cobalt(II) telluride (space group P4/nmm)
functional: r2SCAN+rVV10
remark: metallic, and in good metals electrons carry most of the heat
ratio of bulk modulus to shear modulus: 1.31
longitudinal sound velocity: 2.98 km s⁻¹
vt: 1.83 km s⁻¹
mean acoustic wave velocity: 2.02 km s⁻¹
Debye characteristic temperature: 215 K
κL,min: 0.47 W/(m K)

BiCrTe2 (space group R-3m)
functional: r2SCAN+rVV10
remark: metallic, and in good metals electrons carry most of the heat
ratio of bulk modulus to shear modulus: 4.10
longitudinal sound velocity: 3.03 km s⁻¹
vt: 1.30 km s⁻¹
mean acoustic wave velocity: 1.47 km s⁻¹
Debye characteristic temperature: 142 K
κL,min: 0.33 W/(m K)